First-principles data

[LAK] MgGa2 in P63/mmc, r2SCAN structure: product ρλ of resistivity and mean free path (constant mean free path, along a) = 15.7 ×10⁻¹⁶ Ω m², product ρλ of resistivity and mean free path (constant mean free path, along c) = 22.8 ×10⁻¹⁶ Ω m², product ρλ of resistivity and mean free path (constant mean free path, from the conductivity's mean over directions) = 17.5 ×10⁻¹⁶ Ω m²
[LAK] Sn5Li13 in P-3m1, no. 164, r2SCAN-relaxed structure: product ρλ of resistivity and mean free path (constant mean free path, along a) = 21.0 ×10⁻¹⁶ Ω m², product ρλ of resistivity and mean free path (constant mean free path, along c) = 44.0 ×10⁻¹⁶ Ω m², product ρλ of resistivity and mean free path (constant mean free path, from the conductivity's mean over directions) = 25.4 ×10⁻¹⁶ Ω m²
[LAK] L11 PtCu in R-3m (remark: not checked against measurements): product ρλ of resistivity and mean free path (constant mean free path, along a) = 6.71 ×10⁻¹⁶ Ω m², product ρλ of resistivity and mean free path (constant mean free path, along c) = 15.6 ×10⁻¹⁶ Ω m², product ρλ of resistivity and mean free path (constant mean free path, averaged over directions) = 8.29 ×10⁻¹⁶ Ω m²
[LAK] TiP-type hafnium phosphide, r2SCAN-relaxed structure: product ρλ of resistivity and mean free path (constant mean free path, along a) = 21.5 ×10⁻¹⁶ Ω m², product ρλ of resistivity and mean free path (constant mean free path, along c) = 39.1 ×10⁻¹⁶ Ω m², product ρλ of resistivity and mean free path (constant mean free path, from the conductivity's mean over directions) = 25.3 ×10⁻¹⁶ Ω m²
[PBEsol] PtBaSi in P213, no. 198, r2SCAN-relaxed structure: product ρλ of resistivity and mean free path (constant mean free path) = 43.3 ×10⁻¹⁶ Ω m²
[PBEsol] 6R-calcium digermanide in R-3m, no. 166, r2SCAN-relaxed structure: product ρλ of resistivity and mean free path (constant mean free path, along a) = 60.4 ×10⁻¹⁶ Ω m², product ρλ of resistivity and mean free path (constant mean free path, along c) = 91.1 ×10⁻¹⁶ Ω m², product ρλ of resistivity and mean free path (constant mean free path, from the conductivity's mean over directions) = 68.1 ×10⁻¹⁶ Ω m²
[HSE06] MoYC2 in Pnma, no. 62, relaxed using the r2SCAN functional, b the shortest axis and c the longest: product ρλ of resistivity and mean free path (constant mean free path, along a) = 29.8 ×10⁻¹⁶ Ω m², product ρλ of resistivity and mean free path (constant mean free path, along b) = 17.6 ×10⁻¹⁶ Ω m², product ρλ of resistivity and mean free path (constant mean free path, along c) = 22.2 ×10⁻¹⁶ Ω m², product ρλ of resistivity and mean free path (constant mean free path, from the conductivity's mean over directions) = 22.1 ×10⁻¹⁶ Ω m²
[PBEsol] PtYSi in Pnma, no. 62, relaxed using the r2SCAN functional, b the shortest axis and c the longest: product ρλ of resistivity and mean free path (constant mean free path, along a) = 22.0 ×10⁻¹⁶ Ω m², product ρλ of resistivity and mean free path (constant mean free path, along b) = 10.8 ×10⁻¹⁶ Ω m², product ρλ of resistivity and mean free path (constant mean free path, along c) = 21.9 ×10⁻¹⁶ Ω m², product ρλ of resistivity and mean free path (constant mean free path, from the conductivity's mean over directions) = 16.4 ×10⁻¹⁶ Ω m²